gaseous WCp2⁺, quartet, cation of: bis(cyclopentadienyl)tungsten / B2GP-PLYP-D3(BJ)//ωB97X-D3(BJ) (remark: the doublet is spin-contaminated, so the true gap may differ much) / electronic energy of the doublet relative to the quartet 0.51 eV
gaseous MoOCl, name: chlorooxomolybdenum / B2GP-PLYP-D3(BJ)//ωB97X-D3(BJ) (remark: the doublet is spin-contaminated, so the true gap may differ much) / electronic energy of the doublet relative to the quartet 0.46 eV
gaseous W(NO), name: nitrosyltungsten / PBE0-D3(BJ)//ωB97X-D3(BJ) (remark: the doublet is spin-contaminated, so the true gap may differ much; a ground state's spin is unsure) / electronic energy of the doublet relative to the quartet 0.35 eV
gaseous NbFCl2⁻, quartet, anion of: dichlorofluoroniobium / r2SCAN-D4//ωB97X-D3(BJ) (remark: the doublet is spin-contaminated, so the true gap may differ much) / electronic energy of the doublet relative to the quartet 0.32 eV
gaseous Nb(OMe)2, name: dimethoxoniobium / PBE0-D3(BJ)//ωB97X-D3(BJ) (remark: the doublet is spin-contaminated, so the true gap may differ much) / electronic energy of the doublet relative to the quartet 0.56 eV
gaseous IrBr⁻, quartet, anion of: iridium monobromide / B2GP-PLYP-D3(BJ)//ωB97X-D3(BJ) (remark: a ground state's spin is unsure) / electronic energy of the doublet relative to the quartet 0.21 eV
gaseous CoCl(CO)3⁺, quartet, cation of: tricarbonylchlorocobalt / PBE0-D3(BJ)//ωB97X-D3(BJ) (remark: a ground state's spin is unsure) / electronic energy of the doublet relative to the quartet 0.06 eV
gaseous RuFCl⁺, quartet, cation of: chlorofluororuthenium / r2SCAN-D4//ωB97X-D3(BJ) (remark: the doublet is spin-contaminated, so the true gap may differ much) / electronic energy of the doublet relative to the quartet 0.48 eV
gaseous Ir(OMe)⁺, quartet, cation of: methoxoiridium / B2GP-PLYP-D3(BJ)//ωB97X-D3(BJ) (remark: the doublet is spin-contaminated, so the true gap may differ much) / electronic energy of the doublet relative to the quartet 0.30 eV
gaseous IrMeF3, name: trifluoro(methyl)iridium / PBE0-D3(BJ)//ωB97X-D3(BJ) (remark: a ground state's spin is unsure) / electronic energy of the doublet relative to the quartet 0.10 eV
gaseous TiHCl⁻, quartet, anion of: chlorohydridotitanium / B2GP-PLYP-D3(BJ)//ωB97X-D3(BJ) (remark: a ground state's spin is unsure) / electronic energy of the doublet relative to the quartet 0.03 eV
gaseous MoF2(OH), name: difluoro(hydroxo)molybdenum / PBE0-D3(BJ)//ωB97X-D3(BJ) (remark: the doublet is spin-contaminated, so the true gap may differ much) / electronic energy of the doublet relative to the quartet 0.63 eV
gaseous MoCp2(OMe)2⁻, quartet, rearranged, anion of: bis(cyclopentadienyl)dimethoxomolybdenum / PBE0-D3(BJ)//ωB97X-D3(BJ) (remark: a ground state's spin is unsure) / electronic energy of the doublet relative to the quartet 0.16 eV
gaseous MoSF2⁻, quartet, anion of: difluorosulfidomolybdenum / r2SCAN-D4//ωB97X-D3(BJ) / electronic energy of the doublet relative to the quartet 0.26 eV
gaseous PtOF, name: fluorooxoplatinum / PBE0-D3(BJ)//ωB97X-D3(BJ) (remark: the doublet is spin-contaminated, so the true gap may differ much; a ground state's spin is unsure) / electronic energy of the doublet relative to the quartet 0.05 eV
gaseous RhF4, name: rhodium tetrafluoride / ωB97M-V//ωB97X-D3(BJ) / electronic energy of the doublet relative to the quartet 0.51 eV
gaseous WO(NMe2), name: (dimethylamido)oxotungsten / PBE0-D3(BJ)//ωB97X-D3(BJ) (remark: the doublet is spin-contaminated, so the true gap may differ much) / electronic energy of the doublet relative to the quartet 0.31 eV
gaseous Mo(O)Me, name: methyloxomolybdenum / ωB97M-V//ωB97X-D3(BJ) (remark: the doublet is spin-contaminated, so the true gap may differ much) / electronic energy of the doublet relative to the quartet 0.41 eV
gaseous Si2⁺, quartet, cation of: disilicon / B2GP-PLYP-D3(BJ)//ωB97X-D3(BJ) (remark: the doublet is spin-contaminated, so the true gap may differ much) / electronic energy of the doublet relative to the quartet 0.34 eV
gaseous CoH(CO)⁺, quartet, cation of: carbonylhydridocobalt / B2GP-PLYP-D3(BJ)//ωB97X-D3(BJ) (remark: a ground state's spin is unsure) / electronic energy of the doublet relative to the quartet -0.01 eV
gaseous IrF⁺, quartet, cation of: iridium monofluoride / r2SCAN-D4//ωB97X-D3(BJ) (remark: the doublet is spin-contaminated, so the true gap may differ much) / electronic energy of the doublet relative to the quartet 0.41 eV
gaseous TiCp(NMe2)⁻, quartet, anion of: (cyclopentadienyl)(dimethylamido)titanium / r2SCAN-D4//ωB97X-D3(BJ) (remark: the doublet is spin-contaminated, so the true gap may differ much; a ground state's spin is unsure; more diffuse functions might bind the anion more) / electronic energy of the doublet relative to the quartet 0.17 eV
gaseous PdOF, name: fluorooxopalladium / B2GP-PLYP-D3(BJ)//ωB97X-D3(BJ) (remark: the doublet is spin-contaminated, so the true gap may differ much) / electronic energy of the doublet relative to the quartet 0.35 eV
gaseous ReCl4, name: rhenium tetrachloride / PBE0-D3(BJ)//ωB97X-D3(BJ) / electronic energy of the doublet relative to the quartet 0.22 eV